{"compound": "orthorhombic TiVGe4", "space_group": "No. 22", "system": "-2.4% biaxial strain in the (001) plane, other dimensions held", "method": "DFT-PBEsol", "near-Fermi-level density of states (DOS, window half-width ≈ 0.2 eV) [states/eV per atom]": 0.370, "⟨σ_∥⟩ (tension positive) [GPa]": -8.206}
{"compound": "trigonal CV2", "space_group": "No. 164", "method": "DFT-PBE", "formation enthalpy [eV/atom]": -0.5, "measured": "CV2 (β, hexagonal, P63/mmc): formation enthalpy = -147.4 kJ/mol, or -0.5092 eV/atom (298 K)"}
{"compound": "cubic perovskite CsCdF3", "method": "DFT (LDA)", "static dielectric constant ε_0": 10}
{"compound": "rhombohedral RhNi4", "space_group": "No. 166", "method": "PET-OMat-S (machine-learned potential)", "incompressibility [GPa]": 209}
{"compound": "monoclinic ordered Sc0.75In0.25N", "space_group": "No. 12", "system": "-3% biaxial strain in the (001) plane, other dimensions held", "method": "PET-MAD-S 1.6 (machine-learned potential)", "strain energy per atom [meV/atom]": 33.13, "⟨σ_∥⟩ (tension positive) [GPa]": -16.49}
{"compound": "GeVCSn", "space_group": "P3m1", "method": "PET-OMat-S (machine-learned potential)", "remark": "not the ground state", "G_H [GPa]": 15.11, "VRH-averaged elastic modulus E [GPa]": 42.17, "elastic stiffness c11 [GPa]": 81.88, "elastic stiffness c12 [GPa]": 47.31, "elastic stiffness c13 [GPa]": 82.77, "elastic stiffness c33 [GPa]": 133.4}
{"compound": "cubic FeMo7", "space_group": "No. 229", "method": "SevenNet-0 (machine-learned potential)", "polycrystalline longitudinal sound velocity [km/s]": 5.256, "speed of sound (shear waves, polycrystal) [km/s]": 1.315, "Debye temperature from elastic wave velocities [K]": 179.4}
{"compound": "orthorhombic SnSi2Ge3", "space_group": "No. 44", "system": "-1.2% biaxial strain in the (001) plane", "method": "DFT-PBEsol", "atomic volume [Å³ per atom]": 23}